Simulation summary

When the rupture of the Si–Si bond in Si(OH)3-SiH3 (a cluster representing silicon) by hydrolysis in aqueous medium with HF as promoter (3 additional explicit waters, etchant concentration 1 mol/L, associative mechanism, alternative to the lowest-energy path located) is calculated with PBE0-D3(BJ)/SMD//B3LYP-D4 (remark: this method missed its lab check; a structure keeps a stray imaginary mode), the effective activation Gibbs energy at 25 °C (maximum rise above the lowest preceding minimum, reactants included) is 107.0 kJ mol⁻¹.
When the 24 In atoms in low-density non-crystalline InGaZnO4 (mass density 4.75 g/cm³) (quenched sample no. 5, free of defects) is calculated with HSE06 on r2SCAN geometries (remark: such values missed their lab check, which had only other elements; a learned potential made the glass), the mean absolute ¹¹⁵In quadrupolar coupling constant C_Q over all sites is 246 MHz, the mean absolute ¹¹⁵In quadrupolar coupling constant C_Q over the 21 sites coordinated by 5 O atoms is 245 MHz and the mean absolute ¹¹⁵In quadrupolar coupling constant C_Q over the 3 sites coordinated by 6 O atoms is 250 MHz.
We ran r²SCAN on an O atom (bonded to 3 In and 1 Zn; 3.35 Å from the defect) at an O vacancy holding two H (charge +2; as one H on metal and a hydroxyl; the missing O was bonded to 3 In; nearest metals In at 2.1 Å, In at 2.5 Å, Zn at 2.8 Å, In at 2.9 Å and Zn at 3.4 Å) in amorphous indium gallium zinc oxide with an atomic ratio of In:Ga:Zn = 4:2:3 (remark: such values missed their lab check; a learned potential made the glass) and found that its ¹⁷O quadrupolar coupling constant C_Q is 3.11 MHz and its ηQ is 0.48.
We ran r2SCAN+rVV10 on rescaled PBEsol geometries on the (4 3 -1)-oriented surface of RuAl intermetallic [Pm-3m] (unreconstructed (110) vicinal) (remark: not checked against measurements; run without spin, though a magnetic state lies lower) and found that its surface energy σ is 2.94 J/m2.
When [Fe(CH3S)(H2O)5]²⁺ dissolved in water (octahedral, sextet, ligand bound by 1 thiol S; ligand, in any protonation state: methanethiolate) is calculated with B3LYP-D4/C-PCM with no outer waters (remark: a ligand is largely a radical, so the oxidation state is only formal), the highest normal-mode frequency (harmonic) is 3822 cm-1.
We ran transition-state theory on rev-vdW-DF2//r2SCAN+rVV10 (no better than guessing on published processes) on the initial uptake of MoOCl4 after the inhibitor acetylacetone (enol) (100 Pa; a layer with a one-molecule gap in each cell wherever it stays) on adsorbate-free TiN(100) paired with non-crystalline SiO2 bearing 4.1 OH per square nanometre (gas-phase precursor at a pressure of 10 Pa) (remark: this method missed its lab check on sticking probabilities; first steps on ideal surfaces, not a film's selectivity; one patch of a glass that a learned potential made; the limits are for a further step that takes 1 s or no time; the slab has a lower form; this approach missed its lab check on selectivity; uptake on TiN(100) may be too high) and found that its lower limit of log10(uptake rate on TiN(100) / uptake rate on SiO2) at 400 °C is 1.0, its lower limit of log10(uptake rate on TiN(100) / uptake rate on SiO2) at 550 °C is -1.6, its upper limit of lg(R_TiN(100)/R_SiO2) at T = 400 °C is 2.9 and its upper limit of lg(R_TiN(100)/R_SiO2) at T = 550 °C is 3.2.
We ran CCSD(T)//ωB97X-D3(BJ) on the gas-phase ion-pair formation e⁻ + InH3(NHMe2) → InH2(NHMe2)⁺ + H⁻ + e⁻ (remark: not checked against measurements) and found that its 0 K thermochemical limit for the reaction is 7.92 eV.
When H in an interstitial position in gallium phosphide GaP (at the lowest point of the migration energy curve) is calculated with HSE06 (remark: not checked against measurements), the V_rel (q = -1, EF = VBM) is 2.3 Å3 and the Ω_rel for q = -1 with EF at the conduction-band minimum is 5.4 Å3.
We ran rev-vdW-DF2 on CH3CH(CH3)NCHCHNC(CH)CH3(a) → CH3C(CH)NCHCHNC(CH3)CH3(a) + H(a) on NiAl(110)-Al/Ni (remark: this method missed its lab check) and found that its activation energy from the adsorbed reactant is 1.00 eV.
We ran r²SCAN on HfO2 [P21/c] (baddeleyite structure, axes a < b < c, β = 100°, in tension along [10-1], other stresses relaxed) and found that its lowest vibrational frequency of a small supercell strained 10% in tension (rigid translations removed, imaginary shown as negative) is 2.44 THz.
We ran r²SCAN on an In atom (bonded to 5 O at 2.07 to 2.18 Å) in amorphous In-Ga oxide (In:Ga = 3:1) (defect-free, quenched sample 3) (remark: such values missed their lab check, which had only other elements; a learned potential made the glass) and found that its ¹¹⁵In NMR quadrupolar coupling parameter C_Q is -208 MHz and its ηQ is 0.54.
We ran r²SCAN on a Zn atom (bonded to 4 O; 3.77 Å from the defect) at an O vacancy holding one H (charge +1; as H on metal; the missing O was bonded to 2 Ga and 2 Zn; nearest metals Ga at 1.8 Å, Ga at 2.3 Å, Zn at 2.3 Å, Zn at 2.5 Å and Zn at 3.2 Å) in amorphous indium gallium zinc oxide with an atomic ratio of In:Ga:Zn = 1:3:6 (remark: such values missed their lab check; a learned potential made the glass) and found that its C_Q (e²qQ/h) of ⁶⁷Zn is 22.5 MHz and its ηQ is 0.89.